Compound & Case & Method & Remark & log10 of the forward rate constant from the adsorbed state (s⁻¹) at 250 °C \\
\hline
a-HfO$_2$ (6.7 OH/nm²) & reaction O-H* + Hf(MeCp)2Me2 → O-Hf(MeCp)Me2* + MeCpH (Hf(MeCp)2Me2 = dimethylbis(methylcyclopentadienyl)hafnium) at a full inhibitor layer of acetylacetone (enol) (bound by Hacac + OH* → C5H7O2* + H2O; 3.3 per nm²), less one molecule per cell,, 1.19 nm² periodic slab, gas held at 10 Pa & transition-state theory on rev-vdW-DF2//r2SCAN+rVV10 & not checked against measurements; from a constrained structure, not a true saddle; one patch of a glass that a learned potential made; with estimated vibrations & -27.1 \\
bare W(110) surface & reaction [C11H26NSi]* + Hf(NMe2)4 → NMe2* + [C11H26NSi]Hf(NMe2)3* (Hf(NMe2)4 = tetrakis(dimethylamido)hafnium) at a full inhibitor layer of (dimethylamino)dimethyl(octyl)silane (bound by SiMe2(nOct)(NMe2) → SiC11H26N* + CH3*; 1.3 per nm²), 1.48 nm² periodic slab, gas held at 10 Pa & transition-state theory on optB88-vdW//r2SCAN+rVV10 & not checked against measurements; from a constrained structure, not a true saddle; its electronic state is in doubt; with estimated vibrations & -17.7 \\